Calculated properties

a-InGaZnO4, O atom (bonded to 1 In, 1 Ga and 1 Zn; 3.54 Å from the defect) at an O vacancy holding one H (charge +1; as H on metal; the missing O was bonded to 2 In and 1 Ga; nearest metals Ga at 1.8 Å, In at 2.2 Å, In at 3.0 Å, Ga at 3.7 Å and Ga at 3.7 Å)
functional: r2SCAN
remark: not checked against measurements; a learned potential made the glass; without the cell's charged background, about 0.2 eV higher per unit of positive charge; with the core hole its sign may differ
O 1s XPS binding energy shift (initial-state approximation) referenced to the mean of all O sites in the defect-free film: -0.21 eV
initial-state O 1s core-level binding energy shift relative to the same atom in the defect-free structure: 0.04 eV

α-cristobalite SiO2 (101) with silanol number α_OH = 4.9 nm⁻² (single silanols), C atom (in C13H17HfO4; bonded to H, 2 C and Hf; C-C 1.48 to 1.54 Å, C-Hf 2.29 Å) of the adsorbed product of the step O-Hf(MeCp)2(OMe)* + O3 → O-Hf(MeCp)(OMe)(MeCpO3)* (earlier: Hf(MeCp)2Me(OMe) binds at O-H and loses Me as CH4), surface coverage 0.61 nm⁻²
functional: PBEsol ΔSCF on r2SCAN+rVV10 geometries
remark: not checked against measurements; the product may have lower forms
core-level C 1s binding-energy shift (relative to C bonded to H, 2 C and Hf in gaseous Hf(MeCp)2Me(OMe), 1.42, 1.42 and 2.50 Å from its heavy neighbours): -0.52 eV